Computed values

Formula & Space group & Case & Functional & Remark & Surface energy [J/m²] \\
\hline
HfNiGa & P-62m & (11-21) surface, no spin & r2SCAN meta-GGA & - & 2.0 \\
(013) orthorhombic Ti$_{4}$V$_{3}$Mn$_{5}$ surface & Amm2, No. 38 & - & r2SCAN meta-GGA & - & 2.2 \\
(10-11) hexagonal Zr$_{3}$SiN$_{2}$ surface & P6$_{3}$/mmc, No. 194 & - & r2SCAN meta-GGA & - & 1.8 \\
(112) tetragonal Pd$_{5}$PtSi surface & P4/mmm, No. 123 & - & r2SCAN meta-GGA & - & 1.5 \\
(301) stibnite antimony sulfide surface & - & - & r²SCAN+rVV10 & - & 0.3 \\
KGeSb & P63mc & (0001) surface & r2SCAN meta-GGA & may be polar & 0.7 \\
(112) tetragonal ScPdAg$_{2}$ surface & I4/mmm, No. 139 & - & r2SCAN meta-GGA & - & 1.3 \\
(105) tetragonal OsCd$_{3}$In$_{8}$Sn$_{4}$As$_{16}$ surface & I-4m2, No. 119 & - & r²SCAN+rVV10 & - & 0.8 \\
CuMg2GaSe4 & I-42m & (102) surface & r2SCAN meta-GGA & - & 0.5 \\
In2Si2O7 & C2/m & (20-1) surface & r²SCAN+rVV10 & - & 1.4 \\
(001) tetragonal Ir$_{2}$NbAl surface & P4/mmm, No. 123 & - & r2SCAN meta-GGA & - & 2.8 \\
LaPdIn4 & Cmcm & (150) surface & RPBE & - & 0.6 \\
(0001) trigonal Nd$_{2}$TeS$_{2}$ surface & P-3m1, No. 164 & - & r2SCAN meta-GGA & - & 0.5 \\
Ti2Mn4Al3 & P-3m1 & (10-12) surface & r2SCAN meta-GGA & - & 1.9 \\
(110) tetragonal CdGa$_{2}$SnAs$_{4}$ surface & I-42m, No. 121 & - & r²SCAN+rVV10 & - & 0.7 \\
(331) cubic Al$_{8}$BiAs$_{7}$ surface & F-43m, No. 216 & - & r²SCAN+rVV10 & may be polar & 1.1 \\